First-principles data

Crystal  Symmetry  Functional  n-type DOS effective mass [m_e]  Effective density of states for electrons at T = 300 K [cm^-3]  ΔE to next CB [eV]  Hole eff. mass [m_e]  Valence-band density-of-states effective mass [m_e]  Valence band effective density of states N$_v$ at 300 K [cm^-3]
Bi2O3  P1  r2SCAN meta-GGA  1.4  4.1e+19  0.35  4.4  4.8  2.6e+20